r2SCAN+rVV10 predicts that CeNdO2Br2 in P4mm has a net moment without the 4f moments of Nd of 1 μB per formula unit and a magnetisation without the 4f moments of Nd of 0.095 T.